DFT results

Within r²SCAN+SOC, a (010)-oriented FHfS2Tl surface [P21/m, #11] (5.5 Å film) is found to have a computed band gap Eg of 1.47 eV.

The (11-20) face of BaNiCu2 intermetallic [R3m, #160] (8.3 Å film) was studied in MS0, where its computed band gap Eg equals 0.00 eV.

Zr3RhGa5 intermetallic [P-62m, #189] was studied in HISS, where its computed band gap Eg equals 0.00 eV.

Within PBEsol+DMFT, VNi6In intermetallic [P4/mmm, #123] is found to have a computed band gap Eg of 0.00 eV.

Within mBEEF, a (010)-oriented Hg4MgSTe4 surface [Imm2, #44] (9.1 Å film) is found to have a computed band gap Eg of 0.91 eV.

Within HSEsol, a thin (010)-oriented layer of beryllium zinc sulfide (BeZnS2) (about 12 Å thick ({10-10} on the underlying hexagonal axes)) is found to have a computed band gap Eg of 4.15 eV.

Within HSE, the (001) face of RuIr intermetallic [Pmma, #51] (9.4 Å film) is found to have a computed band gap Eg of 0.00 eV.

Within MGGAC, Be3CuSe2Te2 [C2, #5] is found to have a computed band gap Eg of 0.00 eV.

Within r²SCANh, RbKCuAuCl2Br4 [I-4m2] is found to have a computed band gap Eg of 0.88 eV.

The (11-20) face of cesium lanthanum telluride (CsLaTe2) [R-3m, #166] (7.0 Å film) was studied in GGA-PBEsol, where its computed band gap Eg equals 1.19 eV.

Within GGA-PBEsol, magnesium lanthanum copper phosphide (MgLaCuP2) [P3m1, #156] is found to have a computed band gap Eg of 0.47 eV.

Within HSE, a (110)-oriented Br2Cl4Cs2Hf surface [C2/m, #12] (12.7 Å film) is found to have a computed band gap Eg of 5.09 eV.

LaGdCd6 intermetallic [P-6m2, #187] was studied in HSE, where its computed band gap Eg equals 0.00 eV.

The (101) face of Hf4NbZn5 intermetallic [P4/mmm, #123] (6.5 Å film) was studied in optB88-vdW, where its computed band gap Eg equals 0.00 eV.

A thin (101)-oriented layer of Nb8Ru intermetallic (about 9 Å thick ({310} on the underlying cubic axes), with Ta for the outermost Nb) was studied in HSE, where its computed band gap Eg equals 0.00 eV.

Within GGA-PBEsol, S3SeTe2Y4 [C2, #5] is found to have a computed band gap Eg of 1.53 eV.

Within HSE, the (10-10) face of hafnium nitride (Hf2N) [P-3m1, #164] (8.3 Å film) is found to have a computed band gap Eg of 0.00 eV.

Within r²SCANh, Hg2Mg3SSe4 [Cm, #8] is found to have a computed band gap Eg of 1.03 eV.

The (110) surface of MnCo4Al5 [P4/mmm] (4.0 Å film) was studied in PBEsol+SOC, where its computed band gap Eg equals 0.00 eV.

a (11-20)-oriented Cl6CsI surface [R-3m, #166] (15.0 Å film) was studied in HSEsol, where its computed band gap Eg equals 3.06 eV.

The (11-20) face of Nb3V4Sn2 intermetallic [P-3m1, #164] (6.7 Å film) was studied in GGA-PBEsol, where its computed band gap Eg equals 0.00 eV.

The (010) face of Ca2Ni intermetallic [Pnma, #62] (5.9 Å film) was studied in HSE12s, where its computed band gap Eg equals 0.00 eV.

Within GLLB-SC, an ultrathin sheet of Ga2STe [C2/m, #12] (1 layer) is found to have a computed band gap Eg of 2.23 eV.

Within HSE, the (110) surface of NbCo2Al3 [P4/mmm] (4.0 Å film) is found to have a computed band gap Eg of 0.00 eV.